First-principles data

compound & space group & system & functional & result \\
\hline
BaSr3S4 & Pm-3m & - & r2SCANh & formation energy per atom -2.46 eV atom⁻¹ \\
tetragonal Sm$_{2}$Pt$_{2}$Sb & P4/mbm & - & DFT-PBE & crystal density 11.50 g/cc; E$_{compound}$ − E$_{competing}$ phases 99 meV per atom; density of states at the Fermi level 0.66 per eV per atom \\
tetragonal CsRbAu$_{2}$ & I4$_{1}$/amd & - & DFT-PBE & crystal density 5.26 g/cc; E$_{compound}$ − E$_{competing}$ phases 14 meV per atom; cohesive energy per atom 2.18 eV atom⁻¹ \\
triclinic Si$_{5}$P$_{4}$H$_{10}$ & P1 & start: r²SCAN & G₀W₀@r2SCAN & G0W0-corrected r2SCAN minimum direct band gap 5.19 eV; offset of the smallest direct gap above the band gap in G0W0 starting from r2SCAN 0.11 eV \\
shandite-type Co$_{3}$In$_{2}$S$_{2}$ & - & - & DFT-r2SCAN & magnetic moment per atom 0.00 μB/atom \\
monoclinic Pb$_{2}$Ti$_{4}$O$_{9}$F$_{2}$ & C2/m & - & DFT-HSE06 & calculated direct band gap 4.08 eV \\
monoclinic ThTiSiO$_{6}$ & Cm & - & DFT-r2SCAN & magnetic moment per atom 0.00 μB/atom \\
Sr2CoO4 & I4/mmm & - & DFT-r2SCAN & crystal density 5.58 g/cc; cohesive energy per atom 5.11 eV atom⁻¹; density of states at the Fermi level 0.17 per eV per atom \\
Bi4Th3O11I2 & Cm & - & DFT-HSE06 & calculated E$_{gap}$ 2.23 eV \\
cubic Cs$_{2}$LiMn(CN)$_{6}$ & Fm$\bar{3}$m & - & DFT-r2SCAN & magnetic moment per atom 0.00 μB/atom \\
rhombohedral KF$_{3}$ & R$\bar{3}$m & - & r2SCAN+rVV10 & volume per atom 14.1 Å^3/atom \\
U2Co2Sn & P4/mbm & no spin & DFT-r2SCAN & shear modulus 36 GPa; E 99 GPa \\
trigonal NaLiSiF$_{6}$ & P312 & - & r2SCANh & formation energy per atom -3.41 eV atom⁻¹ \\
orthorhombic Cs$_{3}$IO$_{4}$ & Imm2 & - & DFT-HSE06 & calculated E$_{gap}$ 3.45 eV \\
tetragonal BaTaIr$_{5}$B$_{2}$ & I4/mmm & - & DFT-PBE & formation energy per atom -0.57 eV atom⁻¹ \\
MoSi2-type Au2Al & I4/mmm & - & DFT-r2SCAN & volume per atom 16.4 Å^3/atom \\
trigonal Rb$_{2}$Ac$_{2}$SeS$_{3}$ & P3m1 & - & G₀W₀@r2SCAN, before the exciton & calculated G0W0 band gap without excitonic effects 4.27 eV \\
trigonal Rb$_{3}$Lu$_{3}$Te$_{2}$S$_{4}$ & P$\bar{3}$m1 & - & DFT-HSE06 & calculated direct band gap 1.90 eV \\
rhombohedral AcAlF$_{6}$ & R$\bar{3}$m & - & r2SCAN+rVV10 & magnetic moment per atom 0.00 μB/atom \\
Cr5F12 & P-1 & - & r2SCAN+U & formation energy per atom -2.81 eV atom⁻¹ \\
monoclinic Tl$_{3}$CuF$_{5}$ & C2/c & - & the learned potential PET-MAD, at its own relaxed structure and not DFT's & MLIP-relaxed volume 17.44 Å^3/atom; MLIP formation energy -1.819 eV atom⁻¹; machine-learning force field (MLFF) energy above rival phases 28 meV per atom \\
orthorhombic Na$_{2}$PtS$_{2}$ & Cmc2$_{1}$ & - & DFT-r2SCAN & ε$_{∞}$ (r2SCAN) 5.69 \\
triclinic NbVF$_{6}$ & P$\bar{1}$ & - & DFT-r2SCAN & crystal density 3.70 g/cc; cohesive energy per atom 5.24 eV atom⁻¹ \\
Sr3CdO4 & R-3m & - & r2SCAN+rVV10 & crystal density 5.78 g/cc; E$_{compound}$ − E$_{competing}$ phases 16 meV per atom; cohesive energy per atom 4.92 eV atom⁻¹ \\
tetragonal SrFeAsF & P4/nmm & - & DFT-r2SCAN & magnetic moment per atom 0.00 μB/atom \\
AuGaO2 & P63/mmc & - & DFT-HSE06 & calculated E$_{gap}$ 1.08 eV \\
trigonal LaCuI & P$\bar{3}$m1 & - & DFT-PBE & crystal density 5.42 g/cc; cohesive energy per atom 3.85 eV atom⁻¹; density of states at the Fermi level 0.56 per eV per atom \\
tetragonal TiFeAs & I4/mmm & double counting: fixed, kelvin: 600 & PBEsol+DMFT at 600 K with a fixed double counting & magnetic-ion contribution to the states at the poorer edge of the DMFT gap (0 if there is no gap or a wide band sets it) 0.0 % \\
tetragonal Cs$_{2}$CuAuBr$_{6}$ & I4/mmm & - & r2SCAN+rVV10 & volume per atom 31.4 Å^3/atom \\
tetragonal Ba$_{3}$TiO$_{5}$ & I4cm & - & DFT-r2SCAN & crystal density 5.62 g/cc; cohesive energy per atom 5.95 eV atom⁻¹ \\
monoclinic K$_{2}$BeO$_{2}$ & P2$_{1}$/c & - & DFT-r2SCAN & magnetic moment per atom 0.00 μB/atom \\
GdAuSi & P-6m2 & - & DFT-r2SCAN & shear modulus 50 GPa; E 130 GPa \\